{"formula": "hydroxylated (1̄11) surface of monoclinic HfO₂ with 2.3 terminal and 2.3 bridging OH groups per nm²", "case": "C atom (in C8H19N2OW; bonded to N and 3 C; one of 2 alike) of the adsorbed product of the step O-W(NtBu)2(NMe2)* + H2O → O-W(NtBu)2(OH)* + HNMe2 (earlier: W(NtBu)2(NMe2)2 binds at O-H and loses NMe2 as HNMe2), adsorbed at an areal density of 0.76/nm²", "xc": "PBEsol ΔSCF on r²SCAN+rVV10 geometries", "remark": "not checked against measurements; the product may have lower forms", "core-level C 1s binding-energy shift (relative to C bonded to N and 3 C in gaseous W(NtBu)2(NMe2)2) [eV]": -0.09}
{"formula": "hydroxylated α-cristobalite SiO₂(101) (single silanols, 4.9 OH/nm²)", "case": "C atom (in a molecule with no bond to the surface; bonded to 3 H and Ga) of intact adsorbed GaMe, adsorbed at an areal density of 0.61/nm²", "xc": "HSE06 ΔSCF on r²SCAN+rVV10 geometries", "remark": "not checked against measurements; at best metastable, as a reacted form is lower", "core-level C 1s binding-energy shift (relative to C bonded to 3 H and Ga in gaseous GaMe) [eV]": -0.67}
{"formula": "clean (0001) surface of β-Si₃N₄", "case": "C atom (bonded to 3 H and C; 4.3 Å above the adsorbate-free surface's top heavy atom; one of 2 alike) of intact adsorbed SiH3(NiPr2), adsorbed at an areal density of 0.67/nm²", "xc": "PBEsol ΔSCF on r²SCAN+rVV10 geometries", "remark": "not checked against measurements; the surface is metastable, as it has a lower form; at best metastable, as a reacted form is lower", "C 1s binding energy minus that of C bonded to 3 H and C in gaseous SiH₃(NiPr₂) [eV]": 0.86}